{"compound": "In4Bi", "space_group": "C2/m", "method": "rMS-RPBEl", "electronic density of states near the Fermi level (within about 0.2 eV) [states/eV per atom]": 0.452}
{"compound": "SrY4In5", "space_group": "P4/mmm", "method": "rev-vdW-DF2", "electronic density of states near the Fermi level (within about 0.2 eV) [states/eV per atom]": 0.599}
{"compound": "MoCo3Al2 (101)", "space_group": "P4/mmm", "system": "7.9 Å thick layer", "method": "v2-sregTM", "E_vac − EF [eV]": 4.22}
{"compound": "V2Pt3S3Se7", "space_group": "Cm", "system": "2D sheet, 1-layer", "method": "rVV10", "total magnetic moment per atom [Bohr magnetons per atom]": 0.13}